First-principles data

Calculations on K2NaP [F-43m] with GGA-PBEsol yield an elastic stiffness constant C44 of 9.38 GPa, a Poisson's ratio (Voigt–Reuss–Hill average) of 0.321 and a longitudinal wave speed cL in a polycrystal of 3.904 km s⁻¹.
Calculations on TiCu2Ga [P4/mmm] with SevenNet-l3i5 (machine-learned potential) yield an elastic stiffness constant C44 of 49.66 GPa, a Poisson's ratio (Voigt–Reuss–Hill average) of 0.356, a longitudinal wave speed cL in a polycrystal of 4.979 km s⁻¹, a polycrystalline transverse sound velocity of 2.355 km s⁻¹ and a ΘD (elastic) of 328.2 K.
Calculations on Ti4AuZnC2 [P-6m2] with GGA-PBEsol yield an elastic stiffness constant C44 of 58.68 GPa, a Poisson's ratio (Voigt–Reuss–Hill average) of 0.288, a longitudinal wave speed cL in a polycrystal of 5.832 km s⁻¹, a polycrystalline transverse sound velocity of 3.180 km s⁻¹ and a ΘD (elastic) of 444.2 K.
Calculations on CdZn4SSe4 [R3m] with PET-OMat-S (machine-learned potential) yield an elastic stiffness constant C44 of 21.18 GPa, a Poisson's ratio (Voigt–Reuss–Hill average) of 0.305, a longitudinal wave speed cL in a polycrystal of 4.170 km s⁻¹, a polycrystalline transverse sound velocity of 2.209 km s⁻¹ and a ΘD (elastic) of 254.5 K.
With SevenNet-l3i5 (machine-learned potential), we obtain for YInTe2 [R-3m] an elastic stiffness constant C44 of 12.83 GPa, a Poisson's ratio (Voigt–Reuss–Hill average) of 0.289, a longitudinal wave speed cL in a polycrystal of 2.826 km s⁻¹, a polycrystalline transverse sound velocity of 1.541 km s⁻¹ and a ΘD (elastic) of 155.5 K.
With PET-OMAD-S (machine-learned potential), we obtain for In2GaAl2P5 [I-4m2] an elastic stiffness constant C44 of 46.38 GPa, a Poisson's ratio (Voigt–Reuss–Hill average) of 0.293, a Vickers hardness predicted by an empirical model of 5.374 GPa, a longitudinal wave speed cL in a polycrystal of 5.665 km s⁻¹, a polycrystalline transverse sound velocity of 3.063 km s⁻¹ and a ΘD (elastic) of 361.9 K.
Calculations on Sr2ZnGa3Al4 [P-4m2] with PET-OMAD-S (machine-learned potential) yield an elastic stiffness constant C44 of 18.30 GPa, a Poisson's ratio (Voigt–Reuss–Hill average) of 0.308, a longitudinal wave speed cL in a polycrystal of 4.353 km s⁻¹, a polycrystalline transverse sound velocity of 2.294 km s⁻¹ and a ΘD (elastic) of 279.0 K.
With SevenNet-l3i5 (machine-learned potential), we obtain for Ca2Pd3As [R-3m] an elastic stiffness constant C44 of 20.32 GPa, a Poisson's ratio (Voigt–Reuss–Hill average) of 0.360, a longitudinal wave speed cL in a polycrystal of 4.383 km s⁻¹, a polycrystalline transverse sound velocity of 2.048 km s⁻¹ and a ΘD (elastic) of 256.0 K.
With MACE-MPA-0+D3(BJ) (machine-learned potential), we obtain for CsLi2Sb [R-3m] an elastic stiffness constant C44 of 6.94 GPa, a Poisson's ratio (Voigt–Reuss–Hill average) of 0.213, a longitudinal wave speed cL in a polycrystal of 3.385 km s⁻¹, a polycrystalline transverse sound velocity of 2.044 km s⁻¹ and a ΘD (elastic) of 215.2 K.
Calculations on Zr3RhAl3Ge2 [P-62m] with PET-OMat-S (machine-learned potential) yield an elastic stiffness constant C44 of 79.58 GPa, a Poisson's ratio (Voigt–Reuss–Hill average) of 0.329, a longitudinal wave speed cL in a polycrystal of 5.415 km s⁻¹, a polycrystalline transverse sound velocity of 2.737 km s⁻¹ and a ΘD (elastic) of 351.4 K.
Calculations on Nb8Au [I4/mmm] with PET-OMat-S (machine-learned potential) yield an elastic stiffness constant C44 of 37.89 GPa, a Poisson's ratio (Voigt–Reuss–Hill average) of 0.386, a longitudinal wave speed cL in a polycrystal of 4.948 km s⁻¹, a polycrystalline transverse sound velocity of 2.132 km s⁻¹ and a ΘD (elastic) of 272.5 K.
With PET-MAD-S 1.6 (machine-learned potential), we obtain for FrAu3S2 [P-3m1] an elastic stiffness constant C44 of 6.89 GPa, a Poisson's ratio (Voigt–Reuss–Hill average) of 0.286, a longitudinal wave speed cL in a polycrystal of 1.549 km s⁻¹, a polycrystalline transverse sound velocity of 0.849 km s⁻¹ and a ΘD (elastic) of 89.76 K.
Calculations on Cs3SeO4H [P-43m] with PBEsol+D3 yield an elastic stiffness constant C44 of 12.05 GPa, a Poisson's ratio (Voigt–Reuss–Hill average) of 0.301, a longitudinal wave speed cL in a polycrystal of 3.145 km s⁻¹, a polycrystalline transverse sound velocity of 1.678 km s⁻¹ and a ΘD (elastic) of 193.4 K.
With PET-OMat-S (machine-learned potential), we obtain for BaZnAg3 [I4mm] an elastic stiffness constant C44 of 13.31 GPa, a Poisson's ratio (Voigt–Reuss–Hill average) of 0.382, a longitudinal wave speed cL in a polycrystal of 3.007 km s⁻¹, a polycrystalline transverse sound velocity of 1.312 km s⁻¹ and a ΘD (elastic) of 151.1 K.
Calculations on Sn3Ge2Si [I-4m2] with SevenNet-0 (machine-learned potential) yield an elastic stiffness constant C44 of 16.01 GPa, a Poisson's ratio (Voigt–Reuss–Hill average) of 0.358, a Vickers hardness predicted by an empirical model of 2.370 GPa, a longitudinal wave speed cL in a polycrystal of 3.755 km s⁻¹, a polycrystalline transverse sound velocity of 1.766 km s⁻¹ and a ΘD (elastic) of 192.4 K.
Calculations on MnNi4 [I4/m] with MEAM (force field) yield an elastic stiffness constant C44 of 101.6 GPa, a Poisson's ratio (Voigt–Reuss–Hill average) of 0.320, a longitudinal wave speed cL in a polycrystal of 5.762 km s⁻¹, a polycrystalline transverse sound velocity of 2.967 km s⁻¹ and a ΘD (elastic) of 441.7 K.
Calculations on Fe3GaZn2 [P6/mmm] with MACE-MPA-0 (machine-learned potential) (remark: not the ground state) yield an elastic stiffness constant C44 of 42.67 GPa, a highest zone-center phonon frequency of the computed cell of 268.5 1/cm and a Poisson's ratio (Voigt–Reuss–Hill average) of 0.307.
With GFN1-xTB (tight binding), we obtain for Al3P2As [P3m1] an elastic stiffness constant C44 of 29.73 GPa, a Poisson's ratio (Voigt–Reuss–Hill average) of 0.287, a Vickers hardness predicted by an empirical model of 5.200 GPa, a longitudinal wave speed cL in a polycrystal of 6.406 km s⁻¹, a polycrystalline transverse sound velocity of 3.501 km s⁻¹ and a ΘD (elastic) of 418.3 K.
Calculations on NiPdGaAl [F-43m] with GGA-PBEsol yield an elastic stiffness constant C44 of 82.09 GPa, a directionally averaged bare plasma frequency of 7.533 eV, a ⟨ρλ⟩ (orientational average) of 7.613 10⁻¹⁶ Ω m² and a Poisson's ratio (Voigt–Reuss–Hill average) of 0.387.
With PET-MAD-S 1.6 (machine-learned potential), we obtain for MgCuAl [I4mm] an elastic stiffness constant C44 of 52.30 GPa, a Poisson's ratio (Voigt–Reuss–Hill average) of 0.306, a longitudinal wave speed cL in a polycrystal of 5.368 km s⁻¹, a polycrystalline transverse sound velocity of 2.838 km s⁻¹ and a ΘD (elastic) of 377.9 K.
Calculations on Rb2K2BeP2 [R-3m] with PBE0 yield an elastic stiffness constant C44 of 3.05 GPa, a highest zone-center phonon frequency of the computed cell of 869.9 1/cm, a Poisson's ratio (Voigt–Reuss–Hill average) of 0.331, a longitudinal wave speed cL in a polycrystal of 3.474 km s⁻¹, a polycrystalline transverse sound velocity of 1.746 km s⁻¹ and a ΘD (elastic) of 179.3 K.
Calculations on Ta2W3CN4 [P3m1] with MACE-MPA-0 (machine-learned potential) yield an elastic stiffness constant C44 of 96.68 GPa, a Poisson's ratio (Voigt–Reuss–Hill average) of 0.337, a longitudinal wave speed cL in a polycrystal of 5.952 km s⁻¹, a polycrystalline transverse sound velocity of 2.951 km s⁻¹ and a ΘD (elastic) of 452.1 K.
Calculations on VNi2Al3 [P4/mmm] with PET-OMat-S (machine-learned potential) yield an elastic stiffness constant C44 of 125.5 GPa, a Poisson's ratio (Voigt–Reuss–Hill average) of 0.289, a longitudinal wave speed cL in a polycrystal of 6.802 km s⁻¹, a polycrystalline transverse sound velocity of 3.708 km s⁻¹ and a ΘD (elastic) of 526.6 K.
Calculations on PdCu4 [I4/m] with MEAM (force field) yield an elastic stiffness constant C44 of 79.08 GPa, a Poisson's ratio (Voigt–Reuss–Hill average) of 0.354, a longitudinal wave speed cL in a polycrystal of 4.721 km s⁻¹, a polycrystalline transverse sound velocity of 2.245 km s⁻¹ and a ΘD (elastic) of 328.8 K.
Calculations on β-tellurium trioxide (under 4 GPa pressure) with PET-OMAD-S (machine-learned potential) yield an elastic stiffness constant C44 of 144.8 GPa, a Poisson's ratio (Voigt–Reuss–Hill average) of 0.190, a longitudinal wave speed cL in a polycrystal of 6.059 km s⁻¹, a polycrystalline transverse sound velocity of 3.749 km s⁻¹ and a ΘD (elastic) of 541.8 K.
Calculations on SrYZn [P4/nmm] with MACE-MPA-0 (machine-learned potential) yield an elastic stiffness constant C44 of 15.76 GPa, a Poisson's ratio (Voigt–Reuss–Hill average) of 0.294, a longitudinal wave speed cL in a polycrystal of 3.294 km s⁻¹, a polycrystalline transverse sound velocity of 1.779 km s⁻¹ and a ΘD (elastic) of 185.1 K.
With PET-OMat-S (machine-learned potential), we obtain for Ag4CaBi2 [R-3m] an elastic stiffness constant C44 of 7.52 GPa, a Poisson's ratio (Voigt–Reuss–Hill average) of 0.415, a longitudinal wave speed cL in a polycrystal of 2.681 km s⁻¹, a polycrystalline transverse sound velocity of 1.021 km s⁻¹ and a ΘD (elastic) of 120.0 K.
With PET-OMat-S (machine-learned potential), we obtain for In6N5As [P31m] an elastic stiffness constant C44 of 37.70 GPa, a Poisson's ratio (Voigt–Reuss–Hill average) of 0.306, a Vickers hardness predicted by an empirical model of 6.807 GPa, a longitudinal wave speed cL in a polycrystal of 4.993 km s⁻¹, a polycrystalline transverse sound velocity of 2.640 km s⁻¹ and a ΘD (elastic) of 336.2 K.
Calculations on NaBaSeF [P4/nmm] with PET-MAD-S 1.6 (machine-learned potential) yield an elastic stiffness constant C44 of 23.57 GPa, a Poisson's ratio (Voigt–Reuss–Hill average) of 0.263, a longitudinal wave speed cL in a polycrystal of 3.910 km s⁻¹, a polycrystalline transverse sound velocity of 2.218 km s⁻¹ and a ΘD (elastic) of 253.2 K.
With PET-OMAD-S+D3(BJ) (machine-learned potential), we obtain for Ga2SiTe [I-42d] an elastic stiffness constant C44 of 38.92 GPa, a Poisson's ratio (Voigt–Reuss–Hill average) of 0.300, a longitudinal wave speed cL in a polycrystal of 4.448 km s⁻¹, a polycrystalline transverse sound velocity of 2.378 km s⁻¹ and a ΘD (elastic) of 272.1 K.
Calculations on RhPtAl2 [P4/mmm] with MACE-MPA-0 (machine-learned potential) yield an elastic stiffness constant C44 of 82.01 GPa, a Poisson's ratio (Voigt–Reuss–Hill average) of 0.340, a longitudinal wave speed cL in a polycrystal of 5.361 km s⁻¹, a polycrystalline transverse sound velocity of 2.640 km s⁻¹ and a ΘD (elastic) of 365.1 K.
With MACE-MPA-0 (machine-learned potential), we obtain for Ti2AlCu [P4/mmm] (remark: doubtful: the cell is unstable against strain in DFT) an elastic stiffness constant C44 of 100.6 GPa, a Poisson's ratio (Voigt–Reuss–Hill average) of 0.308, a longitudinal wave speed cL in a polycrystal of 6.031 km s⁻¹, a polycrystalline transverse sound velocity of 3.174 km s⁻¹ and a ΘD (elastic) of 427.3 K.